DFT results

Crystal & Symmetry & Case & Functional & Result \\
\hline
ScBiO4 & Cmmm & at 2 GPa & HSE & maximum distance from O to its first-shell neighbors 2.124 Å; (V − V$_0$)/V$_0$ -1.160 % \\
indium(III) tungstate (In$_2$W$_3$O$_{12}$) & Pbcn & - & HSE & maximum distance from O to its first-shell neighbors 1.768 Å \\
C2I4O2Pt2 & C2/c & -1.6% biaxial strain in the (010) plane & r2SCAN+D3(BJ) & maximum distance from O to its first-shell neighbors 1.137 Å; strain perpendicular to the (010) plane 1.996 % \\
diniobium pentoxide (Nb$_2$O$_5$) & P$\bar{1}$ & at 12 GPa & HSE06+D3 & maximum distance from O to its first-shell neighbors 2.192 Å; (V − V$_0$)/V$_0$ -21.64 % \\
layered perovskite Ca$_3$Ti$_2$O$_7$ & - & - & r²SCAN & maximum distance from O to its first-shell neighbors 1.999 Å \\
Gd2S3-type Y2O3 & Pnma & at 2.5 GPa & HSE & maximum distance from O to its first-shell neighbors 2.645 Å; (V − V$_0$)/V$_0$ -1.592 % \\
TeO2 & Ima2 & - & r²SCAN & maximum distance from O to its first-shell neighbors 2.104 Å \\
CH3F2NOS & P-1 & at 0.5 GPa & r2SCAN+D3(BJ) & maximum distance from O to its first-shell neighbors 1.415 Å; (V − V$_0$)/V$_0$ -4.343 % \\